Crystal & Symmetry & Method & Result \\
\hline
Mg$_{11}$Ni$_4$Ga$_9$ & Cmmm, #65 & r²SCAN & ρλ product along the least favorable axis 14.6 ×10⁻¹⁶ Ω m² \\
LaMnCuSi$_2$ & I-4m2, #119 & r²SCAN & ρλ product along the least favorable axis 21.1 ×10⁻¹⁶ Ω m²; degree of spin polarization of the current 48 % \\
TiPd$_6$Pt & P4/mmm, #123 & r²SCAN & ρλ product along the least favorable axis 11.4 ×10⁻¹⁶ Ω m² \\
HfPd$_5$P & P4/mmm, #123 & r²SCAN & ρλ product along the least favorable axis 30.0 ×10⁻¹⁶ Ω m² \\
Mg$_6$PtAu$_{12}$ & R-3, #148 & r²SCAN & ρλ product along the least favorable axis 19.5 ×10⁻¹⁶ Ω m² \\
HfFePt$_2$ & P4/mmm, #123 & r²SCAN & ρλ product along the least favorable axis 18.3 ×10⁻¹⁶ Ω m²; degree of spin polarization of the current -31 % \\
Mg3Rh4Si & R-3m & r²SCAN & ρλ product along the least favorable axis 13.3 ×10⁻¹⁶ Ω m² \\
CoRu$_3$ & P6$_3$/mmc, #194 & r²SCAN & ρλ product along the least favorable axis 8.89 ×10⁻¹⁶ Ω m² \\
Ba$_3$Rh$_3$Sn & Cmcm, #63 & r²SCAN & ρλ product along the least favorable axis 115 ×10⁻¹⁶ Ω m² \\
MgCuAu2 & P4/mmm & r²SCAN & ρλ product along the least favorable axis 10.2 ×10⁻¹⁶ Ω m² \\
W$_2$Ni$_6$Ru & C2/m, #12 & r²SCAN & ρλ product along the least favorable axis 15.7 ×10⁻¹⁶ Ω m² \\
Mg$_2$Al$_3$Ge & R-3m, #166 & r²SCAN & ρλ product along the least favorable axis 9.66 ×10⁻¹⁶ Ω m² \\
BaAu$_2$Zn$_4$ & Pnma, #62 & r²SCAN & ρλ product along the least favorable axis 39.7 ×10⁻¹⁶ Ω m² \\
Ca$_3$PdPt & P2$_1$/c, #14 & r²SCAN & ρλ product along the least favorable axis 46.4 ×10⁻¹⁶ Ω m² \\
Sr$_2$Ag$_3$Ga & Fmmm, #69 & r²SCAN & ρλ product along the least favorable axis 24.5 ×10⁻¹⁶ Ω m² \\
SrAu$_3$Sn$_2$ & C2/m, #12 & r²SCAN & ρλ product along the least favorable axis 29.9 ×10⁻¹⁶ Ω m² \\
Ca$_6$Zn$_5$In & Cmmm, #65 & r²SCAN & ρλ product along the least favorable axis 16.4 ×10⁻¹⁶ Ω m² \\
MgPd$_5$P & P4/mmm, #123 & r²SCAN & ρλ product along the least favorable axis 22.3 ×10⁻¹⁶ Ω m² \\
NbPt$_2$ & Immm, #71 & r²SCAN & ρλ product along the least favorable axis 23.8 ×10⁻¹⁶ Ω m² \\
MgPd$_2$Au & P4/mmm, #123 & r²SCAN & ρλ product along the least favorable axis 11.8 ×10⁻¹⁶ Ω m² \\
Pd$_3$BiAs & Immm, #71 & r²SCAN & ρλ product along the least favorable axis 17.3 ×10⁻¹⁶ Ω m² \\
YNiPdSi2 & I-4m2 & r²SCAN & ρλ product along the least favorable axis 13.4 ×10⁻¹⁶ Ω m² \\
Ni$_3$Pt$_4$Zn$_2$ & C2/m, #12 & r²SCAN & ρλ product along the least favorable axis 15.5 ×10⁻¹⁶ Ω m²; degree of spin polarization of the current 64 % \\
La$_2$MgPd$_3$As$_4$ & P-4m2, #115 & r²SCAN & ρλ product along the least favorable axis 47.8 ×10⁻¹⁶ Ω m² \\